Computed values

antifluorite Na₂Te(110)/chalcopyrite CaGeN₂(110) interface
functional: r2SCAN+rVV10
work of separation: 0.516 J/m2
shortest distance across the interface: 2.34 Å
interfacial dipole shift: -0.159 eV

hexagonal Ru(10-11)/cubic CdF₂(110) interface
functional: r2SCAN+rVV10
remark: this method failed a lab check: work of separation
work of separation: 1.47 J/m2

fcc Pt(111)/cubic BaZrO₃(110) interface, coincidence cell 3
functional: r2SCAN+rVV10
remark: this method failed a lab check: work of separation
work of separation: 1.55 J/m2

hexagonal LiO(0001)/monoclinic V₂Se₉(110) interface
functional: r2SCAN+rVV10
work of separation: 0.418 J/m2
shortest distance across the interface: 2.60 Å
interfacial dipole shift: -2.23 eV

cubic KMgF₃(110)/cubic SiGe(110) interface, coincidence cell 2
functional: r2SCAN+rVV10
work of separation: 0.672 J/m2
shortest distance across the interface: 1.67 Å
interfacial dipole shift: -1.66 eV

monoclinic Ga₂O₃(100)/orthorhombic Rh₂S₃(100) interface
functional: r2SCAN+rVV10
work of separation: 0.683 J/m2
shortest distance across the interface: 2.38 Å
interfacial dipole shift: -0.526 eV

L21 Co₂FeAl(111)/cubic BN(110) interface
functional: r2SCAN+rVV10
remark: this method failed a lab check: work of separation
work of separation: 2.25 J/m2

Fm-3m ScS(100) on P63/mmc Ti2AlN(0001)
functional: r2SCAN+rVV10
work of separation: 2.57 J/m2
shortest distance across the interface: 2.50 Å
work function difference (ScS minus Ti₂AlN): -2.02 eV

rhombohedral SrCN₂(01-12)/orthorhombic FeP₂(010) interface
functional: r2SCAN+rVV10
work of separation: 0.550 J/m2
shortest distance across the interface: 1.73 Å
interfacial dipole shift: -2.27 eV

P42/mnm MoO2(100) on Fm-3m Rh(110)
functional: r2SCAN+rVV10
work of separation: 2.07 J/m2
shortest distance across the interface: 1.95 Å
work function difference (MoO₂ minus Rh): 1.80 eV

orthorhombic ZrPtGe(100)/orthorhombic CaTiO₃(010) interface
functional: r2SCAN+rVV10
remark: this method failed a lab check: work of separation
work of separation: 3.40 J/m2

Fm-3m Al(100) on Fd-3m Ti2C(100)
functional: r2SCAN+rVV10
work of separation: 2.85 J/m2
shortest distance across the interface: 2.04 Å
work function difference (Al minus Ti₂C): 0.542 eV

P63/mmc AuSn(10-10) on Pnma SrHfO3(010)
functional: r2SCAN+rVV10
remark: this method failed a lab check: work of separation
work of separation: 0.795 J/m2

Pm-3m VRh3(110) on F-43m ZnS(110)
functional: r2SCAN+rVV10
remark: this method failed a lab check: work of separation
work of separation: 2.71 J/m2

P63/mmc BN(0001) on P-6c2 BaTiSi3O9(0001)
functional: r2SCAN+rVV10
work of separation: 0.317 J/m2
shortest distance across the interface: 1.56 Å
interfacial dipole shift: 0.212 eV

cubic AlSb(110)/half-Heusler TaRuSb(110) interface
functional: r2SCAN+rVV10
work of separation: 2.28 J/m2
shortest distance across the interface: 2.66 Å
interfacial dipole shift: -0.230 eV

cubic InP(110)/monoclinic BiScO₃(010) interface
functional: r2SCAN+rVV10
work of separation: 0.839 J/m2
shortest distance across the interface: 2.10 Å
interfacial dipole shift: 0.598 eV

L12 VRh₃(100)/cubic SrTiO₃(100) interface
functional: r2SCAN+rVV10
remark: this method failed a lab check: work of separation
work of separation: 3.45 J/m2

tetragonal CoPt(001)/rhombohedral Ca₂AsI(10-11) interface
functional: r2SCAN+rVV10
remark: this method failed a lab check: work of separation
work of separation: 1.25 J/m2

Fm-3m Al(100) on Cmc21 BaMgF4(010)
functional: r2SCAN+rVV10
remark: this method failed a lab check: work of separation
work of separation: 0.329 J/m2

cubic SrTiO₃(100)/tetragonal Ba₃TiS₅(001) interface
functional: r2SCAN+rVV10
work of separation: 1.12 J/m2
shortest distance across the interface: 2.21 Å
interfacial dipole shift: 0.706 eV

I4/mcm CuAl2(110) on Fm-3m CaS(100)
functional: r2SCAN+rVV10
remark: this method failed a lab check: work of separation
work of separation: 0.942 J/m2

bcc Mo(100)/cubic TiC(100) interface
functional: r2SCAN+rVV10
work of separation: 5.22 J/m2
shortest distance across the interface: 2.08 Å
work function difference (Mo minus TiC): -0.557 eV

γ-Li₃PO₄(101)/cubic InP(100) interface
functional: r2SCAN+rVV10
work of separation: 0.780 J/m2
shortest distance across the interface: 2.18 Å
interfacial dipole shift: -0.839 eV